{"compound": "AlTiN2", "space_group": "I41/amd", "system": "interstitial sulfur, non-ground-state site, S occupying an N site and displacing that N, CN 3 Al / 3 Ti / 3 N, host N off lattice sites, d = 0.07 Å to nearest ideal N site", "method": "DFT (r2SCAN)", "remark": "not checked against measurements; the small cell strains the interstitial, raising its energy", "ΔE above the r2SCAN lowest-energy site, where S has 3 Al, 3 Ti and 2 N neighbors and host N is displaced off its lattice sites, excluding ZPE [eV]": 0.10}